{"compound": "rock salt cadmium(II) oxide", "method": "PBEsol", "remark": "doubtful: the average over energy may be far from the value at the Fermi level itself, and can even change the other way", "density of states within about 0.4 eV of the Fermi energy [states/eV per atom]": 0.282}
{"compound": "ZnMgSiGeO6", "space_group": "No. 8", "method": "HSE06", "mean Mg–neighbor distance (8 nearest neighbors) [Å]": 2.221, "mean Zn–neighbor distance (8 nearest neighbors) [Å]": 2.245}
{"compound": "CrInFBr2", "space_group": "No. 123", "system": "neutral In-on-Cr antisite defect, supercell size: 30 atoms", "method": "r2SCAN+rVV10", "density of states within about 0.4 eV of the Fermi energy [states/eV per atom]": 0.131, "M_tot per cell [μ_B]": 19.03, "maximum site-projected spin moment [μ_B]": 3.189}
{"compound": "ordered PbS0.25Te0.75", "space_group": "No. 12", "method": "PBEsol", "formation energy from the elements [eV per atom]": -0.40}
{"compound": "GaAg2Ca", "space_group": "No. 62", "system": "(100) surface, 7.7 Å thick", "method": "r2SCAN", "mean nearest-neighbor separation [Å]": 2.736, "film thickness t from the outermost nuclear positions [Å]": 6.973, "min. internuclear distance [Å]": 2.628}
{"compound": "RhW", "system": "slab model of the (110) surface, t_film ≈ 8 Å, surface ∥ parent {100}_cubic", "method": "r2SCAN", "work function Φ [eV]": 4.65}
{"compound": "MoSi2O6", "space_group": "C2/c", "system": "(001) surface, 9.7 Å film", "method": "vdW-DF-cx", "remark": "doubtful: it includes the strain energy of another functional's geometry", "surface energy [J m-2]": 1.89}
{"compound": "Ca3PBr3", "space_group": "No. 221", "system": "Cu dopant on a Ca site, 8.33% Cu-doped", "method": "PBEsol", "remark": "doubtful: the moment doesn't fit the electron count, so bands are partly filled on this k-mesh", "M_tot per cell [μ_B]": 0.786, "maximum site-projected spin moment [μ_B]": 0.255}